| Formula | Space group | Case | Theory | Result |
|---|---|---|---|---|
| MgPdH | P213 | compare: mixture | BEEF-vdW against the same mixture | energy in BEEF-vdW above the mixture of its competing phases 126 meV per atom |
| Ba₄PtBiP | P4/mmm | compare: mixture | BEEF-vdW against the same mixture | energy in BEEF-vdW above the mixture of its competing phases 54 meV per atom |
| PtHfSe2S2 | P2/m | - | r²SCAN+D4 | density 7.25 g/cm³; energy above competing phases 138 meV/atom |
| GaAlSe₂ | P3̄m1 | - | r²SCAN+D4 | magnetic moment 0.00 μB per atom |
| NaBaSi₂O₆ | Fm3̄m | - | a learned potential, Reuss's bound at 300 K, on a structure that the potential relaxed and DFT didn't | Reuss bulk modulus at 300 K by a learned potential 202.7 GPa |
| Sr₂NbN₃ | C2/c | - | r²SCAN+rVV10 | density 4.91 g/cm³; energy above competing phases -189 meV/atom; cohesive energy 5.52 eV/atom |
| BaPdTe | P6̄m2 | - | DFT (r2SCAN) | peak power factor with electrons at 600 K for 10 fs along the best axis 88.6 μW/(cm K²); peak power factor with holes at 600 K for 10 fs along the best axis 18.3 μW/(cm K²); conductivity mass with 10²⁰ electrons per cm³ at 600 K 0.53 mₑ; conductivity mass with 10²⁰ holes per cm³ at 600 K 0.28 mₑ; two-signed Seebeck coefficient at 600 K 0 μV/K |
| Hf₂NCl₂ | P3̄m1 | - | DFT (PBEsol) | volume 17.9 Å³ per atom |